| Crystal | Space group | Case | Functional | Cauchy stress at 30% tensile strain [GPa] | Cauchy stress at 32.5% tensile strain [GPa] | Cauchy stress at 35% tensile strain [GPa] | Cauchy stress at 37.5% tensile strain [GPa] | Cauchy stress at 40% tensile strain [GPa] |
|---|---|---|---|---|---|---|---|---|
| Al$_3$Sc intermetallic | Pm$\bar{3}$m | L1_2 structure, at 8 GPa hydrostatic pressure, uniaxial tension along [111], other stresses relaxed, stress and strain measured from the pressurized state | RPBE | 22.4 | 22.4 | 22.2 | 22.0 | 21.6 |